First-principles data

tetragonal ordered ZrPdCuGa0.5Al0.25In0.25 [I-42m] by GGA-PBEsol -> enthalpy of formation -0.58 eV per atom
orthorhombic HfV2Ta6C6 [Immm] by GGA-PBEsol -> electronic density of states near the Fermi level (within about 0.4 eV) 0.469 states/eV per atom
orthorhombic Y3Li4Ge4 [Immm] by r²SCAN -> θD^el 411.2 K
triclinic C10H14MgN4O8 [P-1], +1.5% equibiaxial strain in (001) by SevenNet-l3i5+D3(BJ) (machine-learned potential) -> total energy per atom referenced to zero strain 0.346 meV/atom, mean in-plane stress σ∥ (positive = tensile) 0.407 GPa